First-principles data

At the an optimally tuned hybrid (PBE-based, with a spin-orbit correction) level, YInSe2 in R-3m shows a theoretical difference between the minimum direct gap and the fundamental gap with the optimally tuned hybrid functional of 0.88 eV.